Computed values

Q: What does PBEsol give for lithium cobalt(II) phosphate (LiCoPO4) [#82]?
A: The formation energy is -1.92 eV per atom.